r2SCAN+rVV10 run on bare TiN(100), N atom (in NH2; bonded to 2 H, and to Ti of the surface) of the adsorbed product of the step NH3 → NH2* + H* (NH3 dissociates at a bond to H), coverage 0.86 per nm² (remark: the program warned about the relaxation's electronic state; the product may have lower forms) finished: length of the shortest nitrogen–hydrogen bond = 1.01 Å, N-H bond length (max) = 1.02 Å, adsorbate–surface N–Ti bond length = 1.91 Å, height above the topmost non-hydrogen atom of the adsorbate-free surface = 2.1 Å